First-principles data

LDA run on rhombohedral calcium zirconium nitride CaZrN2 (space group R-3m) finished: computed band gap = 0.38 eV
optB86b-vdW run on monoclinic titanium tin selenide TiSn2Se6 (space group C2/m), uniaxial strain ∥ [010]: -3.6% finished: computed band gap = 0.00 eV
HSE06+D3 run on trigonal ordered In0.5Ga0.5Se0.5Te0.5 (space group P3m1), (0001) biaxial strain, ε_∥ = -1.5%, ε_⊥ = 0 finished: computed band gap = 1.04 eV
HISS run on rhombohedral ordered Hg0.25Zn0.75S0.25Te0.75 (space group R3m) finished: computed band gap = 0.87 eV
HSE06 run on tetragonal Ba2V2Se2OF2 (space group I4/mmm) (remark: not the ground state) finished: computed band gap = 1.62 eV
r²SCAN-L run on orthorhombic intermetallic Ta3TiCo2 (space group Fmm2) finished: computed band gap = 0.00 eV
optB86b-vdW run on rhombohedral ordered AlAs0.4P0.6 (space group R3m) finished: computed band gap = 1.30 eV
r²SCAN-L run on tetragonal intermetallic ZnNbPt2 (space group P4/mmm) finished: computed band gap = 0.00 eV